First-principles data

When scheelite lanthanum orthoniobate is calculated with HSE06, the formation energy per atom is -3.27 eV per atom. When hexagonal RuB (ruthenium monoboride) in P63/mmc is calculated with PET-OMAD-S (machine-learned potential), the formation energy per atom is -0.25 eV per atom. When rhombohedral TlNa2PBr6 in R-3 is calculated with rSCAN (remark: doubtful: it includes the strain energy of another functional's geometry), the formation energy per atom is -1.10 eV per atom. When TiSn2SSe5 in P3m1 is calculated with rVV10, the formation energy per atom is -0.56 eV per atom. When orthorhombic KRb3H4 in Cmmm is calculated with r2SCAN, the formation energy per atom is -0.26 eV per atom. When hexagonal ZnCaGe in P63/mmc is calculated with SevenNet-0 (machine-learned potential), the formation energy per atom is -0.54 eV per atom. When hexagonal AuCaP in P63/mmc is calculated with PBEsol, the formation energy per atom is -0.93 eV per atom. When orthorhombic SnGaYMg in Pmmm is calculated with vdW-DF3-opt2 (remark: doubtful: it includes the strain energy of another functional's geometry), the formation energy per atom is -0.53 eV per atom. We ran LDA on CaSnN2 in I-42d and found that its formation energy per atom is -0.73 eV per atom. When Ta2NbAsP2 in Amm2 is calculated with HSE06 (remark: doubtful: it includes the strain energy of another functional's geometry), the formation energy per atom is -1.01 eV per atom. When monoclinic ZnHgCdTe3 in Cm is calculated with PBEsol, the formation energy per atom is -0.30 eV per atom. When orthorhombic NiCr2 in Fmmm is calculated with RPA@r2SCAN, the formation energy per atom is 0.08 eV per atom. We ran PBEsol on rhombohedral AlZr6O in R-3 and found that its formation energy per atom is -0.81 eV per atom. We ran LDA on tetragonal B2NP in P-4m2 and found that its formation energy per atom is -0.47 eV per atom. We ran r2SCAN on rhombohedral Cd5Hg3S8 in R3m and found that its formation energy per atom is -0.60 eV per atom. When tetragonal Co2RuW in P4/mmm is calculated with r2SCAN, the formation energy per atom is 0.10 eV per atom. We ran HSE06 on monoclinic Sr2SnO4 (distrontium stannate) in P21/m (remark: doubtful: it includes the strain energy of another functional's geometry) and found that its formation energy per atom is -2.25 eV per atom. When PbZn4S4Te in R3m is calculated with LDA, the formation energy per atom is -0.64 eV per atom. We ran PBEsol on NbW3Ti2C3 in P3m1 and found that its formation energy per atom is -0.43 eV per atom. When tetragonal ZnAu2Ni in P4mm is calculated with r2SCAN, the formation energy per atom is -0.09 eV per atom. When CsLiCdSe2 in I-4m2 is calculated with LDA (remark: doubtful: it includes the strain energy of another functional's geometry), the formation energy per atom is -1.06 eV per atom. When monoclinic BiAg2SbSe4 in P2/m is calculated with MACE-MPA-0 (machine-learned potential), the formation energy per atom is -0.24 eV per atom. When cubic Ba3NF3 in Pm-3m is calculated with PET-MAD-S 1.6 (machine-learned potential), the formation energy per atom is -2.84 eV per atom. We ran TPSS on monoclinic Bi2Ba2O2TeS2 in C2/m (remark: doubtful: it includes the strain energy of another functional's geometry) and found that its formation energy per atom is -1.53 eV per atom.